Calculated properties

## amorphous InGaO_x (In/Ga = 1/5), Ga atom (bonded to 4 O at 1.85 to 1.91 Å), defect-free, quenched sample 5
r2SCAN results
remark: such values missed their lab check; a learned potential made the glass
⁷¹Ga C_Q: 19.4 MHz
electric-field-gradient (EFG) asymmetry η: 0.73